Simulation summary

AlRuMnTa (space group F-43m), Cu(Mn) defect, doped with 25% copper by GGA-PBEsol (remark: doubtful) → electronic density of states near the Fermi level (within about 0.4 eV) 0.557 states/eV per atom
Ni2CoFe3 (space group Pmmm), Ga(Ni) defect, 1 of 12 replaced by r²SCAN → electronic density of states near the Fermi level (within about 0.4 eV) 0.761 states/eV per atom, spin polarization near EF -63.70 %, net spin magnetisation per cell 68.32 Bohr magnetons, maximum local spin moment 2.948 Bohr magnetons
(11-20)-oriented NiAs-type chromium(II) telluride surface, 8.1 Å slab by r²SCAN → electronic density of states near the Fermi level (within about 0.4 eV) 0.362 states/eV per atom, spin polarization near EF 84.19 %, maximum local spin moment 3.710 Bohr magnetons
Zn3Pt3Ge2 (space group Pm), Mg(Zn) defect (next to 5 Pt and 1 Zn), doped with 16.7% magnesium by LDA → electronic density of states near the Fermi level (within about 0.4 eV) 0.319 states/eV per atom